Computed values

Task: estimate the MACE-MPA-0 (machine-learned potential) result for FeMn6Pd [Pmm2].
Answer: GH 62.97 GPa, Young's modulus (Voigt–Reuss–Hill average) 159.3 GPa, Poisson's ratio (Voigt–Reuss–Hill average) 0.265, polycrystalline longitudinal sound velocity 4.788 km s⁻¹, transverse elastic wave velocity in the polycrystal 2.708 km s⁻¹ and ΘD (elastic) 392.9 K

Task: estimate the PET-MAD-S 1.6 (machine-learned potential) result for cubic ScWF6 [#225].
Answer: GH 37.06 GPa, Young's modulus (Voigt–Reuss–Hill average) 99.81 GPa, C11 288.7 GPa, C12 18.35 GPa, C44 9.14 GPa and Poisson's ratio (Voigt–Reuss–Hill average) 0.347

Task: estimate the PET-MAD-S 1.6+D3(BJ) (machine-learned potential) result for cubic Rb2LiPF6 [#225].
Answer: GH 24.35 GPa, Young's modulus (Voigt–Reuss–Hill average) 62.52 GPa, C11 65.66 GPa, C12 39.47 GPa, C44 36.85 GPa and Poisson's ratio (Voigt–Reuss–Hill average) 0.284

Q: What does PBEsol+U give for rhombohedral Sc6UO12 [#148]?
A: The GH is 67.99 GPa, the Young's modulus (Voigt–Reuss–Hill average) is 179.6 GPa, the C11 is 254.2 GPa, the C12 is 138.2 GPa and the C13 is 107.9 GPa.

Q: What does PET-OMAD-S (machine-learned potential) give for monoclinic TiAu6Sn [#12]?
A: The GH is 19.36 GPa, the Young's modulus (Voigt–Reuss–Hill average) is 55.29 GPa, the Poisson's ratio (Voigt–Reuss–Hill average) is 0.428, the polycrystalline longitudinal sound velocity is 3.099 km s⁻¹, the transverse elastic wave velocity in the polycrystal is 1.101 km s⁻¹ and the ΘD (elastic) is 143.4 K.

Task: estimate the MACE-MPA-0 (machine-learned potential) result for cubic Ba2UCdO6 [#225].
Answer: GH 41.85 GPa, Young's modulus (Voigt–Reuss–Hill average) 110.1 GPa, Poisson's ratio (Voigt–Reuss–Hill average) 0.316, polycrystalline longitudinal sound velocity 4.670 km s⁻¹, transverse elastic wave velocity in the polycrystal 2.423 km s⁻¹ and ΘD (elastic) 315.3 K

Task: estimate the r2SCAN+D3(BJ) result for monoclinic SiSSe [#3] (on the lattice of GeSSe).
Answer: GH 18.04 GPa, Young's modulus (Voigt–Reuss–Hill average) 43.17 GPa and Poisson's ratio (Voigt–Reuss–Hill average) 0.197

Task: estimate the GGA-PBEsol result for trigonal Li2ThN2 [#164].
Answer: GH 64.52 GPa, Young's modulus (Voigt–Reuss–Hill average) 164.1 GPa, C11 239.0 GPa, C12 81.32 GPa and C13 66.90 GPa

Task: estimate the SevenNet-l3i5 (machine-learned potential) result for monoclinic Ti6SiGe5 [#5].
Answer: GH 63.89 GPa, Young's modulus (Voigt–Reuss–Hill average) 164.1 GPa, Poisson's ratio (Voigt–Reuss–Hill average) 0.284, polycrystalline longitudinal sound velocity 6.010 km s⁻¹, transverse elastic wave velocity in the polycrystal 3.298 km s⁻¹ and ΘD (elastic) 434.6 K

Task: estimate the PET-OMat-S (machine-learned potential) result for hexagonal Sc2N [#186].
Answer: GH 45.74 GPa, Young's modulus (Voigt–Reuss–Hill average) 117.6 GPa, C11 205.7 GPa, C12 58.81 GPa, C13 27.73 GPa and C33 188.0 GPa

Q: What does GFN1-xTB (tight binding) give for TiO2-II?
A: The GH is 85.32 GPa, the Young's modulus (Voigt–Reuss–Hill average) is 214.5 GPa, the Poisson's ratio (Voigt–Reuss–Hill average) is 0.257, the polycrystalline longitudinal sound velocity is 7.352 km s⁻¹ and the transverse elastic wave velocity in the polycrystal is 4.204 km s⁻¹.
As measured, TiO2 (phase not stated) has a shear modulus of 111 GPa and a Young's modulus of 283 GPa (298 K, isotropic average from single-crystal elastic constants). As measured, TiO2 (rutile, P42/mnm) has a Poisson's ratio of 0.28, a longitudinal speed of sound of 9.27 km/s (polycrystal) and a transverse speed of sound of 5.04 km/s.

Q: What does r²SCAN give for tetragonal FeCo2InN [#123] (remark: doubtful)?
A: The GH is 93.66 GPa, the Young's modulus (Voigt–Reuss–Hill average) is 243.3 GPa, the C11 is 324.6 GPa, the C12 is 146.1 GPa, the C13 is 119.7 GPa and the C33 is 398.2 GPa.

Q: What does r2SCAN+D3(BJ) give for orthorhombic ScOBr [#59]?
A: The GH is 25.24 GPa, the Young's modulus (Voigt–Reuss–Hill average) is 62.09 GPa and the Poisson's ratio (Voigt–Reuss–Hill average) is 0.230.

Q: What does MEAM (force field) give for rhombohedral FePd [#166]?
A: The GH is 47.57 GPa, the Young's modulus (Voigt–Reuss–Hill average) is 130.5 GPa, the energy per atom referenced to the CsCl-type structure is -181.3 meV atom⁻¹, the Poisson's ratio (Voigt–Reuss–Hill average) is 0.372, the polycrystalline longitudinal sound velocity is 4.863 km s⁻¹ and the transverse elastic wave velocity in the polycrystal is 2.198 km s⁻¹.

Q: What does PET-OMat-S (machine-learned potential) give for tetragonal Ti5V2 [#139]?
A: The GH is 15.95 GPa, the Young's modulus (Voigt–Reuss–Hill average) is 45.61 GPa, the C11 is 164.9 GPa, the C12 is 72.41 GPa, the C13 is 90.51 GPa and the C33 is 134.4 GPa.

Task: estimate the EAM (force field) result for tetragonal Fe4Pd3 [#139].
Answer: GH 37.38 GPa, Young's modulus (Voigt–Reuss–Hill average) 103.7 GPa, C11 249.4 GPa, C12 114.3 GPa, C13 159.5 GPa and C33 149.1 GPa